Formula & Space group & System & Method & Result \\
\hline
SnWSSe3 & P3m1 & on the lattice of TiWSSe3 & TM & density of states within about 0.2 eV of the Fermi energy 0.229 states/eV per atom \\
AgCuZnSiSe$_4$ & I-4 & - & LDA & formation energy -0.35 eV/atom \\